| crystal | space group | theory | average bond length from Ru to its 4 closest atoms [Å] |
|---|---|---|---|
| Lu2Co5RuB4 | Cmmm | DFT-PBEsol | 2.152 |
| Lu2Co3Ru3B4 | Cmmm | DFT-PBEsol | 2.112 |